Compound & System & Functional & Remark & Result \\
\hline
a Ge dangling bond (backed by two Si and one Ge) near the interface of SiO2 on relaxed Si0.5Ge0.5(001) & 0.5 Å into the Si0.5Ge0.5 from interface 2, total charge +1, reaction: Ge-H + H in a bond of the channel → bare Ge + H2 & DFT-HSE06 & one path at one site in one model; the reactants have a lower arrangement; this method missed its lab check & forward reaction barrier 1.39 eV; energy change of the reaction (products minus reactants) 0.69 eV \\
near-interface Ge dangling bond with three Ge back-bonds at GeO$_2$/Ge(001) & 0.9 Å into the Ge from interface 1, total charge 0, reaction: Ge-F + H2O → Ge-OH + HF & DFT-HSE06 & one path at one site in one model; an end point may not be fully relaxed; HSE06 and r2SCAN have different tops; not checked against measurements & forward reaction barrier 0.76 eV; reverse barrier 0.66 eV \\
silicon dangling bond with C_2O back-bonds near the interface of a SiO$_2$ layer on 3C-SiC(001) & 0.7 Å into the 3C-SiC from interface 1, total charge 0, reaction: Si• + H2 → Si-H + H & r2SCAN+rVV10 & one path at one site in one model; the same calculation in HSE06 missed its lab check & forward reaction barrier 0.69 eV \\
Ge dangling bond with two Ge and one Si back-bond near the SiO$_2$/Si$_{0.25}$Ge$_{0.75}$(001) interface, the Si$_{0.25}$Ge$_{0.75}$ relaxed & 0.5 Å into the Si0.25Ge0.75 from interface 2, total charge 0, reaction: Ge• + HCl → Ge-Cl + H & LC-ωPBE & one path at one site in one model; the released atom ends up bonded, not free; an end point may not be fully relaxed; more than one step, with one saddle converged; the path dips below its start; the reactants have a lower arrangement; not checked against measurements & forward reaction barrier 0.70 eV \\